Computed values

Nb2MoSb in Ama2 by r2SCAN meta-GGA -> L* value 82, CIELAB a* -2, colour coordinate b* 4, CIELAB chroma C* 4
CEuRh<sub>3</sub> in Pm-3m by r2SCAN meta-GGA -> L* value 79, CIELAB a* -4, colour coordinate b* 4, CIELAB chroma C* 6
C<sub>2</sub>OSc<sub>4</sub> in R-3m by r2SCAN meta-GGA -> L* value 64, CIELAB a* -3, colour coordinate b* -1, CIELAB chroma C* 3
CaMg<sub>8</sub> in I4/mmm by r2SCAN meta-GGA -> L* value 94, CIELAB a* 0.00, colour coordinate b* 1, CIELAB chroma C* 1